DFT results

Q: What does r2SCAN-L give for YCu3B2 [P6/mmm]?
A: The average DOS within approximately ±0.2 eV of the Fermi level is 0.510 states/eV per atom.

Q: What does PBEsol give for K<sub>2</sub>MgGeO<sub>4</sub> [No. 82]?
A: The direction-averaged optical dielectric constant is 2.854, the long-wavelength index of refraction (isotropic average) is 1.689 and the double refraction (n<sub>e</sub> − n<sub>o</sub>) is -0.010.